DFT results

Calculations on the (101) surface of LaBO3 (Pnma) with band alignment (HSE06, as a correction to r²SCAN) yield a barrier height for electron injection from GaN (HSE06) of 3.23 eV, a HSE06 hole injection barrier from GaN of 0.24 eV and a minimum carrier injection barrier from GaN at the lowest-energy surface in HSE06 of 0.24 eV.